First-principles data

compound; case; theory; remark; integrated IR absorption intensity per cell, polarised along the surface normal [km/mol]
amorphous SiO2 surface model (OH coverage = 4.1 nm⁻²); "band of the bend of OH bonded to Si (mixed with the Si-O stretch of OH bonded to Si; the higher in wavenumber of 2 such; one mode per cell) at the reacting site before the step O-H* + O-SiCl3* → (O)2SiCl2* + HCl (earlier: SiCl4 binds at O-H and loses Cl as HCl), 1.5 nm² cell"; r²SCAN+rVV10; "not checked against measurements; one small patch, and a learned potential made the glass"; 5.7